A15 Nb3Ga
functional: mBEEF
computed band gap: 0.00 eV
experimental value: band gap 0 eV (A15, a metal, no gap)